Calculated properties

formula; symmetry; case; theory; vacuum work function [eV]
MgSb2; Immm; (114) surface; r2SCAN+rVV10; 4.4